DFT results

## AuTa2S4 in Imm2
r2SCAN meta-GGA results
lightness in the CIE L*a*b* color space: 60
a* value: 7
yellowness (b*): -1
C* value in CIELAB color space: 7

## Sr3Ag3Au2 in Cmcm
r2SCAN meta-GGA results
D(EF) with spin-orbit interaction: 0.38 per eV per atom

## SrAg5Al7 in Imm2
r2SCAN meta-GGA results
resistivity × MFP, worst axis: 21.5 ×10⁻¹⁶ Ω m²

## Ni9AlGe2 in P4/mmm
r2SCAN meta-GGA results
hyperbolic window width: 0.00 eV
average interband ε₂ between 800 and 2500 nm: 63